Computed values

| Compound | Space group | Method | Remark | Result |
|---|---|---|---|---|
| iron cobalt nickel germanide Fe3Co4Ni2Ge3 | P-3m1 | PET-OMat-S (machine-learned potential) | without LO-TO splitting | maximum zone-center phonon frequency (no LO-TO splitting) 238 1/cm |
| intermetallic MnFePb4 | I422 | MACE-MPA-0 (machine-learned potential) | - | formation energy per atom 0.27 eV per atom |